| crystal | case | theory | remark | ground-state Bader charge of N [e] | Q_Bader of N (final state, incl. core-hole charge) [e] | initial-state ΔBE(N 1s) range across like atoms (max − min) [eV] |
|---|---|---|---|---|---|---|
| β-Si₃N₄(0001) (6.0 NH₂/nm², 6.0 NH/nm²) | surface N atom (bonded to 2 H and Si, and to Hf of the adsorbate; donating an H bond to N; 0.1 Å above the adsorbate-free surface's top heavy atom; one of 2 alike) beside the adsorbed product of the step Hf-N-H* + SiH2I2 → Hf-N-SiH2I* + HI (earlier: HfCl4 binds at N-H and loses Cl as HCl, then NH3 replaces the grafted group's Cl with NH2, releasing HCl (three times)), coverage 0.67 per nm² | r2SCAN on r2SCAN+rVV10 geometries | the product may have lower forms | -1.63 | -1.45 | 0.20 |